First-principles data

crystal  symmetry  method  result
ScFe6Al6  Immm  r²SCAN  states at the Fermi level per eV per atom of its element (Sc 3d) 0.49; states at the Fermi level per eV per atom of its element (Fe 3d) 0.56; states at the Fermi level per eV per atom of its element (Al 3p) 0.22
Y2Ag3ScS6  C2/m  r²SCAN  density 4.63 g/cm³
Sc5Rh6Au  Immm  r²SCAN  formation energy -0.95 eV/atom
Pd2CuZn8  P-1  r²SCAN  states at the Fermi level 0.26 per eV per atom
BaCu2Al9  I4_1/amd  r²SCAN  electrons per atom (filled shells, Ba 5p) 5.9; band centre from the Fermi level (filled shells, Ba 5p) -13.62 eV; electrons per atom (filled shells, Cu 3d) 9.7; band centre from the Fermi level (filled shells, Cu 3d) -4.18 eV; electrons per atom (filled shells, Al 3p) 2.3; band centre from the Fermi level (filled shells, Al 3p) -4.12 eV
Cs2NbNiS4  Fddd  r2SCAN+rVV10  band centre from the valence band top (filled shells, S 3p) -3.04 eV
La8P3Te3S  R-3m  r2SCAN+rVV10  mean Bader basin volume (La) 27.1 Å³; mean Bader basin volume (P) 33.0 Å³; mean Bader basin volume (Te) 42.7 Å³; mean Bader basin volume (S) 29.7 Å³
Ti2P  P-62m  r²SCAN  interband ε2 (0.5 eV) 47; interband ε2 (0.75 eV) 41; interband ε2 (1 eV) 35; interband ε2 (1.25 eV) 47; interband ε2 (1.5 eV) 47; interband ε2 (2 eV) 22